{"compound": "Pd3CuZn", "space_group": "Cmcm", "system": "(010) surface, 8.3 Å film", "method": "GAM", "remark": "doubtful: it includes the strain energy of another functional's geometry", "surface energy γ [J/m^2]": 1.26}